crystal	system	method	remark	result
Zr in place of one Ta atom 0.9 Å below the N-terminated ε-TaN(10-11) surface	-	r²SCAN+rVV10 on rescaled rev-vdW-DF2 geometries	the same calculation in rev-vdW-DF2 missed its lab check on pure metals	substitution energy (Zr taken from solid Zr, Ta returned to solid Ta) -1.11 eV; segregation energy (from the like site 3.3 Å deep, negative if this site is favored) -0.52 eV
one ruthenium atom incorporated on the nickel sublattice of NiAl at 4.3 Å below the aluminum-terminated (100) face	-	BEEF-vdW on rescaled rev-vdW-DF2 geometries	the same calculation in rev-vdW-DF2 missed its lab check on pure metals; the clean slab may be magnetic	substitution energy (Ru taken from solid Ru, Ni returned to ferromagnetic solid Ni) -0.03 eV
TiN(100) surface with one N atom 2.1 Å below it replaced by Zr	Zr relaxes off the site	r²SCAN+rVV10 on rescaled rev-vdW-DF2 geometries	the same calculation in rev-vdW-DF2 missed its lab check on pure metals; metastable, as a structure with a displaced host atom lies over 1 eV lower	substitution energy (Zr taken from solid Zr, N returned to gaseous NH3 minus 3/2 H2) 12.07 eV; segregation energy (from the like site 4.3 Å deep, negative if this site is favored) 0.37 eV
Mn in place of one Ru atom 0.3 Å below the Ru(10-11) surface	-	rev-vdW-DF2	this method missed its lab check on pure metals	substitution energy (Mn taken from a free Mn atom, Ru returned to solid Ru) -4.06 eV; segregation energy (from the like site 4.4 Å deep, negative if this site is favored) -0.18 eV
hafnium replacing one aluminum atom in the outermost layer of the (110) surface of RuAl terminated by aluminum and ruthenium	-	r²SCAN+rVV10 on rescaled rev-vdW-DF2 geometries	the same calculation in rev-vdW-DF2 missed its lab check on pure metals; the slab may have a lower magnetic state	substitution energy (Hf taken from solid Hf, Al returned to solid Al) -0.53 eV; segregation energy (from the like site 4.2 Å deep, negative if this site is favored) -0.13 eV
Pt in place of one Ni atom 4.0 Å below the ferromagnetic Ni(111) surface	-	RPBE on rescaled rev-vdW-DF2 geometries	the same calculation in rev-vdW-DF2 missed its lab check on pure metals	substitution energy (Pt taken from solid Pt, Ni returned to ferromagnetic solid Ni) -0.21 eV
substitutional Br at the Ti site 2.8 Å below the Si/Ti-terminated C54-TiSi₂(131) surface	axes a < b < c, Br relaxes off the site	BEEF-vdW on rescaled rev-vdW-DF2 geometries	the same calculation in rev-vdW-DF2 missed its lab check on pure metals; a host atom moved far off its site; metastable, as a structure with a displaced host atom lies over 1 eV lower	substitution energy (Br taken from gaseous HBr minus ½ H2, Ti returned to solid Ti) 5.62 eV
Ni in place of one Si atom 3.4 Å below the Si/Ti-terminated TiSi(210) surface	axes b < c < a	rev-vdW-DF2	this method missed its lab check on pure metals	substitution energy (Ni taken from ferromagnetic solid Ni, Si returned to solid Si) 0.79 eV; segregation energy (from the like site 5.0 Å deep, negative if this site is favored) -0.07 eV
Y-for-Zr substitution in amorphous Cu₅₀Zr₅₀	mean over sites	r²SCAN	not checked against measurements; a learned potential made the glass; only 1 site gave a value	substitution energy (against bulk Y and bulk Zr) 0.22 eV
one Sc atom replacing one Si atom 0.5 Å under the Si-terminated (112) face of WSi₂ in its tetragonal form	Sc relaxes off the site	rev-vdW-DF2	this method missed its lab check on pure metals	substitution energy (Sc taken from solid Sc, Si returned to solid Si) -0.82 eV; segregation energy (from the like site 4.4 Å deep, negative if this site is favored) -1.74 eV
Ir in place of one W atom 3.1 Å below the W(100) surface	-	rev-vdW-DF2	this method missed its lab check on pure metals	substitution energy (Ir taken from solid Ir, W returned to solid W) 0.90 eV; segregation energy (from the like site 4.6 Å deep, negative if this site is favored) 0.43 eV
silver replacing one silicon atom 4.5 Å beneath the tetragonal MoSi₂(110) surface terminated by molybdenum and silicon	-	r²SCAN+rVV10 on rescaled rev-vdW-DF2 geometries	the same calculation in rev-vdW-DF2 missed its lab check on pure metals; run without spin, though it may be magnetic	substitution energy (Ag taken from solid Ag, Si returned to solid Si) 3.36 eV